Simulation summary

CeSi2 [I41/amd], Al substituting for Si, 1 in 20 by HSE06 (remark: doubtful: it includes the strain energy of another functional's geometry) -> ΔE_sub 0.09 eV
CrSeI [P2_1/m, monoclinic], Sb-on-Se substitution, 1 of 8 replaced by SCAN+rVV10 -> ΔE_sub 2.46 eV
Co3Ni [P6_3/mmc, hexagonal], Pt-on-Ni substitution, 1 of 6 replaced by HSE06 (remark: doubtful: it includes the strain energy of another functional's geometry) -> ΔE_sub -0.77 eV
PdAgZn2 [P4/mmm, tetragonal], Au-on-Pd substitution, 1 of 8 replaced by HSE06 (remark: doubtful: it includes the strain energy of another functional's geometry) -> ΔE_sub 1.02 eV
Mn2Ni3Si [P6_3/mmc, hexagonal], Al-on-Si substitution, 1 of 6 replaced by PBEsol -> ΔE_sub 0.75 eV
TiPdAu6 [C2/m], Cd substituting for Pd, 1 in 4 by HSE06 -> ΔE_sub -0.19 eV
SrTa3O6 [R3m, rhombohedral], Ba-on-Sr substitution, 1 of 5 replaced by PET-OMat-S (machine-learned potential) -> ΔE_sub 0.44 eV
NbS2 [P-6m2], As substituting for S (site 3 of 4), 1 in 24 by LDA (remark: doubtful: it includes the strain energy of another functional's geometry) -> ΔE_sub 1.85 eV